Calculated properties

| Formula | Space group | Functional | Remark | Result |
|---|---|---|---|---|
| Ca₂MgSi₂ (calcium magnesium silicide) | P4/mbm, #127 | r2SCAN | - | Ca 3d partial density of states at the Fermi level per eV per Ca atom 0.46; Si 3p partial density of states at the Fermi level per eV per Si atom 0.55 |
| Ti₂Te₃ (titanium telluride) | R-3, #148 | r2SCAN+rVV10 | - | μ_0M_s 0.077 T; DOS spin polarization at EF 0.0 % |
| BaSrNi₂P₂ (barium strontium nickel phosphide) | P-3m1, #164 | r2SCAN | metallic, and in good metals electrons carry most of the heat | bulk modulus divided by modulus of rigidity 1.95; longitudinal acoustic velocity 5.00 km/s; S-wave velocity VS 2.76 km/s; Debye sound velocity vD 3.08 km/s; ΘD 332 K; theoretical minimum κL 0.77 W m⁻¹ K⁻¹ |
| MgB4O7 | Cmcm | r2SCAN | - | bulk modulus divided by modulus of rigidity 1.61; longitudinal acoustic velocity 11.1 km/s; S-wave velocity VS 6.47 km/s; Debye sound velocity vD 7.17 km/s; ΘD 1089 K; theoretical minimum κL 3.5 W m⁻¹ K⁻¹ |
| intermetallic TiCoAl₂ | P4/mmm, #123 | r2SCAN | - | N(EF) 0.43 per eV per atom |
| K₆HgO₂ (potassium mercury oxide) | P-31m, #162 | r2SCAN+rVV10 | - | principal EFG component Vzz at the K site 4.35 ×10²¹ V/m²; potassium electric field gradient (EFG) asymmetry parameter 0.59; abs(CQ) for K 6.34 MHz; highest pure quadrupole resonance frequency of potassium 3.35 MHz; principal EFG component Vzz at the O site -0.34 ×10²¹ V/m²; oxygen electric field gradient (EFG) asymmetry parameter 0.00 |
| NbV₄N₂ (niobium vanadium nitride) | C2/m, #12 | r2SCAN | - | Nb 4d orbital occupancy per atom 4.3; centre of gravity of the occupied Nb 4d states with respect to the Fermi energy -2.07 eV; V 3d orbital occupancy per atom 3.7; centre of gravity of the occupied V 3d states with respect to the Fermi energy -2.45 eV; N 2p orbital occupancy per atom 4.1; centre of gravity of the occupied N 2p states with respect to the Fermi energy -6.49 eV |
| KLiBaZnF₆ | F-43m, #216 | r2SCAN+SOC | - | Eg (r2SCAN+SOC) 6.66 eV |
| KH₂PO₄ | P-1, #2 | r2SCAN+SOC | - | SOC-induced valence-band spin splitting 0.00 meV; coefficient α of the SOC-induced valence-band spin splitting 0.00 eV Å; SOC-induced conduction-band spin splitting 0.00 meV; linear spin-splitting coefficient of the conduction band 0.00 eV Å |
| Li4UO5 | I4/m | r2SCAN | - | hole effective mass in the ab plane 6.2 m_e; hole eff. mass (c direction) 3.9 m_e |
| intermetallic YRhIn₅ | P4/mmm, #123 | r2SCAN | - | elastic modulus c11 141 GPa; elastic modulus c12 40.4 GPa; elastic modulus c13 53.9 GPa; elastic modulus c33 135 GPa; elastic modulus c44 37.3 GPa; elastic modulus c66 35.3 GPa |
| intermetallic HfNb₁₅ | Pm-3m, #221 | r2SCAN | - | Hf 5d orbital occupancy per atom 2.9; centre of gravity of the occupied Hf 5d states with respect to the Fermi energy -1.60 eV; Nb 4d orbital occupancy per atom 4.2; centre of gravity of the occupied Nb 4d states with respect to the Fermi energy -1.63 eV |